When the reaction Rh(EtCp)(cod)* → Rh(cyclo[C(CHCH3)CHCHCHCH])(cod)* + H* on Rh(111) precovered with 10.2 H per nm² (1.57 nm² cell, cod: 1,5-cyclooctadiene) is calculated with harmonic transition-state theory on RPBE//rev-vdW-DF2 (remark: may be too fast, as any rise to the separated fragments isn't counted; the reactant is unbound in this method, so this means little), the log10 of the forward rate coefficient in s⁻¹ at 200 °C is 5.0, the log10 of the forward rate coefficient in s⁻¹ at 300 °C is 6.3 and the log10 of the forward rate coefficient in s⁻¹ at 400 °C is 7.3. When Sb on the Al site (Sb<sub>Al</sub>) in luzonite-type Ga<sub>3</sub>AlAs<sub>4</sub> (ordered alloy) is calculated with r²SCAN with HSE06 band edges, the most positive thermodynamically stable charge state is 2 e and the lowest stable defect charge state is 0.00 e. When a shorted Hf<sub>0.5</sub>Zr<sub>0.5</sub>O<sub>2</sub>-based FeCAP (Pca21 phase, (111) orientation) with Ir(111) electrodes (6 cation planes thick, ordered alloy, fcc Ir strained to fit the film, abrupt single-domain model, polarization counted from cubic fluorite, with 1/2 O removed and 1/2 F added for each outermost cation at its top interface, at the top electrode) is calculated with PBEsol on r²SCAN+rVV10 geometries (remark: the same calculation in r2SCAN+rVV10 missed its lab check; includes any change in the interface's bonding), the n-type SBH difference between polarization states (away from minus toward the electrode) is -0.21 eV. We ran LAK on r²SCAN geometries on an O atom (bonded to 2 In and 1 Zn; 3.69 Å from the defect) at an O vacancy (charge +2; the missing O was bonded to 3 In and 1 Zn; nearest metals Zn at 2.0 Å, In at 2.2 Å, In at 2.6 Å, Zn at 2.8 Å and In at 3.2 Å) in amorphous multicomponent oxide with In, Ga and Zn cations in a mole ratio of 2:1:2 (remark: such values missed their lab check; a learned potential made the glass; the sign means little, as η is near 1) and found that its ¹⁷O QCC (C_Q) is -3.64 MHz. We ran PBEsol on HSE06 geometries on Ga on the Al site paired with Zn on the Al site (Ga<sub>Al</sub>–Zn<sub>Al</sub>) in α-Al<sub>2</sub>O<sub>3</sub> (charge +1, spin 1, about C1 symmetry, nucleus: O with 3 Al at 1.89 to 1.96 Å and 1 Zn at 2.07 Å, 2.63 Å from the atom with the most spin) (remark: HSE06, which gave the structure, may spread the hole too far) and found that its isotropic hyperfine parameter a for ¹⁷O is -8.94 MHz, its ¹⁷O anisotropic hfi parameter (A∥ − a)/2 is -17.7 MHz, its ¹⁷O C<sub>Q</sub> is -3.76 MHz and its local spin population from Voronoi analysis is 0.233 electrons. When an interstitial F atom (F<sub>i</sub>) in Mo<sub>2</sub>C [Pbcn] (preferred site, F from HF with H<sub>2</sub> evolution) is calculated with RPBE on rescaled r²SCAN geometries (remark: not checked against measurements), the heat of solution without zero-point correction is 3.81 eV and the solution energy with zero-point vibrational energy (ZPVE) evaluated at the r2SCAN level is 3.76 eV. When an O atom (bonded to 1 Ga at 1.96 Å, 1 Hf at 2.02 Å and 2 Zn at 2.11 to 2.14 Å; 5.0 Å from the defect's centre; 0.3 Å into the amorphous InGa3Zn2O8 from the interface) at an O vacancy (charge +2; 1.1 Å into the amorphous HfO2 from the interface) in a stack of amorphous HfO2 on amorphous InGa3Zn2O8 is calculated with PBEsol ΔSCF on HSE06 geometries (remark: atoms' shifts narrowly missed their lab check; one small model of the interface; includes a wider rearrangement of the stack), the ΔBE(O 1s) vs. the interior mean of defect-free amorphous InGa<sub>3</sub>Zn<sub>2</sub>O<sub>8</sub> is 0.57 eV, the O 1s core-level shift in the initial-state approximation, relative to the average for atoms inside the amorphous InGa<sub>3</sub>Zn<sub>2</sub>O<sub>8</sub> in the absence of the defect is 0.67 eV and the O 1s binding energy shift arising from final-state effects, relative to the average line inside the amorphous InGa<sub>3</sub>Zn<sub>2</sub>O<sub>8</sub> in the absence of the defect is -0.10 eV. We ran DD-RSH-CAM on vanadium on the Sc site in bixbyite Sc<sub>2</sub>O<sub>3</sub> (Wyckoff 24d, CN = 6 (O), d<sub>avg</sub> = 2.12 Å) (remark: this charge state isn't settled) and found that its minimum V–O interatomic distance in charge state -1 is 2.15 Å, its V dopant offset from the lattice site at q = -1 is 0.01 Å, its minimum V–O interatomic distance in charge state -2 is 2.09 Å, its V dopant offset from the lattice site at q = -2 is 0.23 Å, its minimum V–O interatomic distance in charge state -4 is 2.03 Å and its V dopant offset from the lattice site at q = -4 is 0.59 Å.